DFT results

a-InGaZnO$_4$ cooled at a rate of 270 × 10¹² K/s, O atom (of those within 4 Å) whose 1s level changes most at an O vacancy holding one H (charge +1) by LAK on r2SCAN geometries (remark: such values missed their lab check; a learned potential made the glass; some sites include a lasting rearrangement of the glass) -> size of the quadrupole coupling C_Q of ¹⁷O (mean over the 3 sites where it's bonded to 2 In, 1 Ga and 1 Zn) 2.70 MHz